Simulation summary

## Sn/Co(0001) (single adatom)
transition-state theory on r2SCAN+rVV10 with RPBE's prefactor results
remark: this method missed its lab check on barriers
rate constant k$_{hop}$(25 °C) per path, easiest direction: 1.7e+10 s⁻¹
rate constant k$_{hop}$(100 °C) per path, easiest direction: 3.6e+10 s⁻¹

## beta-Si3N4 (P63/m), As on Si's site, charge -2, spin 1/2, about C1 symmetry, nucleus: N with 3 Si at 1.72 to 1.75 Å, 3.06 Å from the atom with the most spin
HSE06 results
remark: this charge is never the stable one
¹⁴N HFC principal value A$_{ii}$ (lowest in magnitude): 3.90 MHz
intermediate-magnitude principal value of the ¹⁴N hyperfine tensor: 3.96 MHz
principal ¹⁴N hyperfine coupling constant of largest magnitude: 9.50 MHz
core contribution to A$_{iso}$(¹⁴N): -1.66 MHz